{"formula": "kermesite (Sb2OS2)", "sg": "P-1, #2", "case": "N on the S site, 2i, frac. coords. 0.49 0.31 0.2, growth conditions minimizing the defect's E_form", "xc": "r²SCAN+rVV10 with HSE06 band edges", "remark": "further charges may be stable", "formation energy E_f of the defect with charge 0 for a Fermi level at the top of the valence band [eV]": 3.06, "formation energy E_f of the defect with charge -1 for a Fermi level at the top of the valence band [eV]": 3.28}
{"formula": "ordered Mg0.5Zn0.5O", "sg": "Pmc2_1, #26", "case": "Al on the Zn site", "xc": "r²SCAN with HSE06 band edges", "trap level Et − Ev (+/0) [eV]": 3.77, "trap depth Ec − Et (+/0) [eV]": 0.08}
{"formula": "CuB0.75Al0.25Se2", "sg": "I-42d, #122", "case": "substitutionally disordered alloy", "xc": "r2SCAN", "heat of formation [eV atom⁻¹]": -0.31}
{"formula": "V2AlC MAX phase", "case": "neutral missing Al atom, under aluminum-rich conditions", "xc": "r2SCAN", "formation energy [eV]": 2.99}
{"formula": "Ba2(BO3)Br", "sg": "P-3m1, #164", "case": "Be on the B site", "xc": "r²SCAN with HSE06 band edges", "remark": "further charges may be stable", "unpaired-spin count for q = 0": 1, "unpaired-spin count for q = -1": 0.00}
{"formula": "KAlTe2", "sg": "I4/mcm", "case": "(110) surface, ending in half a plane of K over Te", "xc": "r²SCAN+rVV10", "isotropic surface stress f (tensile positive) [N/m]": 0.1}
{"formula": "(001) Ni2FeO2(BO3) ludwigite surface", "case": "terminated by a half layer of Ni3O4, with NiFe2O6B2 beneath, from the bulk band edges", "xc": "r²SCAN+U", "E_vac − E_CBM [eV]": 4.06}
{"formula": "LiGeSe2", "sg": "P-1", "case": "P on Se's site, site 2i at 0.29 0.78 0.4", "xc": "r²SCAN with HSE06 band edges", "remark": "further charges may be stable", "zero-phonon transition energy for electron capture by the q = 0 defect [eV]": 1.29, "relaxation energy for electron capture in charge state 0 [eV]": 0.97, "mean phonon energy ħω for electron capture at q = 0 [meV]": 24, "lower-bound estimate of the Huang–Rhys parameter S for electron trapping in charge state 0": 41.3, "classical energy barrier to non-radiative electron capture by the defect in charge state 0 [eV]": 0.03}
{"formula": "(100) alpha-Bi2Ti4O11 surface", "case": "terminated by a half layer of BiO, with a half layer of O, a half layer of O, a half layer of BiO and Ti beneath, from the bulk band edges", "xc": "HSE06", "ionisation energy [eV]": 7.00}
{"formula": "Zr6FeZn2", "sg": "P-62m", "case": "(0001) surface, ending in Zr3Fe over Zr3Zn2", "xc": "r2SCAN", "vacuum work function [eV]": 3.23}
{"formula": "wolframite InNbO4", "case": "Yb on the In site, in the growth environment that most promotes this defect", "xc": "r²SCAN with HSE06 band edges", "formation energy E_f of the defect with charge +1 for a Fermi level at the top of the valence band [eV]": 0.29, "formation energy E_f of the defect with charge 0 for a Fermi level at the top of the valence band [eV]": 0.28, "formation energy E_f of the defect with charge -1 for a Fermi level at the top of the valence band [eV]": 4.15}
{"formula": "BaAs2", "sg": "Pc", "case": "Te on As's site, site 2a at 0.9 0.35 0.71, in the growth that favours it most", "xc": "r²SCAN+rVV10 with HSE06 band edges", "formation energy E_f of the defect with charge +1 for a Fermi level at the top of the valence band [eV]": 1.30, "formation energy E_f of the defect with charge 0 for a Fermi level at the top of the valence band [eV]": 1.88, "formation energy E_f of the defect with charge -1 for a Fermi level at the top of the valence band [eV]": 2.49, "formation energy E_f of the defect with charge -2 for a Fermi level at the top of the valence band [eV]": 3.58, "formation energy E_f of the defect with charge -3 for a Fermi level at the top of the valence band [eV]": 4.73}
{"formula": "2H-AlN", "case": "Zr on the Al site paired with Zn on the Al site", "xc": "HSE06", "net spin moment at charge +1 [μ_B]": 1, "net spin moment at charge 0 [μ_B]": 0, "net spin moment at charge -1 [μ_B]": 1}
{"formula": "(0001) SrGa2Sb2O7 surface", "sg": "R32, #155", "case": "terminated by a half layer of Sr, with 3 O beneath", "xc": "r2SCAN", "γ_surf [J m-2]": 0.74}
{"formula": "(20-1) Rb2Mn3O4 surface", "sg": "C2/c, #15", "case": "O-terminated, with MnO beneath, from the bulk band edges", "xc": "HSE06", "ionisation energy [eV]": 3.35}
{"formula": "(010) Ba2BiInS5 surface", "sg": "Cmc2_1, #36", "case": "S-terminated, with S beneath, from the bulk band edges", "xc": "HSE06", "ionisation energy [eV]": 6.33}
{"formula": "(100) As2TeSe2 surface", "sg": "C2/m, #12", "case": "Te-terminated, with As beneath, from the bulk band edges", "xc": "HSE06", "E_vac − E_CBM [eV]": 4.14}
{"formula": "SiC", "case": "Al migration by the interstitial mechanism, 4H, charge +1", "xc": "CCSD(T) embedded in RPA+", "remark": "this method missed its lab check", "hopping barrier within the (0 0 1) plane [eV]": 1.29}
{"formula": "GeSb4Se7", "sg": "P-3m1, #164", "case": "missing Se atom, 2d (1/3, 2/3, z) with z = 0.65, growth limit where the defect's ΔHf is lowest", "xc": "r²SCAN+rVV10 with HSE06 band edges", "remark": "further charges may be stable", "formation energy E_f of the defect with charge +2 for a Fermi level at the top of the valence band [eV]": 0.62, "formation energy E_f of the defect with charge 0 for a Fermi level at the top of the valence band [eV]": 1.12}
{"formula": "CuZn2AlSe4", "sg": "I-42m, #121", "case": "Cu-on-Zn antisite, in the growth environment that most promotes this defect", "xc": "r²SCAN with HSE06 band edges", "formation energy with the Fermi level at midgap [eV]": -0.09}
{"formula": "PdSeO3", "sg": "P2_1/m, #11", "case": "C on the O site, position 2e, fractional coordinates 0.29, 0.25, 0.94, with the crystal's decomposition phases as atomic reservoirs", "xc": "r²SCAN+rVV10 with HSE06 band edges", "remark": "further charges may be stable", "formation energy with the Fermi level at midgap [eV]": 5.31}
{"formula": "wurtzite MgTe", "case": "Mg_i diffusion, ion charge: 2, path: the easiest", "xc": "r²SCAN+rVV10 on a learned potential's paths", "diffusion barrier [eV]": 0.54}
{"formula": "Ca3Cu2Zn2As4", "sg": "P-3m1, #164", "case": "Li on the Ca site, Wyck. 2c, x/a = 0, y/b = 0, z/c = 0.27", "xc": "r²SCAN with HSE06 band edges", "trap level Et − Ev (0/−) [eV]": 0.01, "trap depth Ec − Et (0/−) [eV]": 0.66}
{"formula": "KCu2NbSe4", "sg": "Ama2, #40", "case": "F on the Se site, 4b (0.25, 0.29, 0.49)", "xc": "r²SCAN+rVV10 with HSE06 band edges", "emission linewidth at room temperature for hole capture by the 0 charge state [eV]": 0.37}